cubic BaCd in Pm-3m
functional: r2SCAN with the coupling to phonons
Sommerfeld constant γ from r2SCAN: 4.81 mJ/(mol K²)